First-principles data

P diffusion along the coincidence interface of Rh(111) with N-terminated TiN(111) (matched at 16:13 surface cells, rotated by 13.9°, TiN strained by -0.4% and -0.4%) was studied in DFT-PBEsol (remark: the same calculation in r2SCAN missed its lab check; an idealized interface), where its solute segregation energy from the preferred site in bulk rhodium (negative for binding) equals -0.56 eV.

An O atom (in C4H13N2O3Si; bonded to O and C) of the adsorbed product of the step O-SiH(NMe2)2* + O3 → O-SiH(NMe2)(NMeCH2-OOOH)* (earlier: SiH(NMe2)3 binds at O-H and loses NMe2 as HNMe2) on α-cristobalite SiO2(101) with 4.9 single silanols per nm² (coverage 0.61 per nm²) was studied in HSE06 ΔSCF on r2SCAN+rVV10 geometries (remark: not checked against measurements; the product may have lower forms; less sure, as electrons probably drifted into a level that the hole pulls down), where its O 1s binding energy minus that of O bonded to O in gaseous O₃ equals -2.68 eV.

The point defect Ag_Ga in gallium phosphide (net spin 1 μB at charge -1 and 0 μB at charge -2) was studied in hybrid DFT (HSE06) (remark: such values missed their lab check), where its PL band width W(0 K) for electron capture by the -1 state equals 0.13 eV and its full width at half maximum of the emission band at 0 K for hole capture at charge -2 equals 0.13 eV.

Within transition-state theory with Eckart tunneling on PW6B95-D3(BJ)//ωB97X-D3(BJ), the metathesis reaction RuH(O)F₃ + BH₃ → RuH₂(O)F₂ + BH₂F in the gas phase (remark: not checked against measurements; a species has a lower, rearranged form; overstated, as the saddle lies below the reactants) is found to have a log10 k at 100 °C (high-pressure limit, k in cm³ molecule⁻¹ s⁻¹) of -11.4, a log10 k at 200 °C (high-pressure limit, k in cm³ molecule⁻¹ s⁻¹) of -11.6, a log10 k at 300 °C (high-pressure limit, k in cm³ molecule⁻¹ s⁻¹) of -11.8 and a log10 k at 400 °C (high-pressure limit, k in cm³ molecule⁻¹ s⁻¹) of -11.8.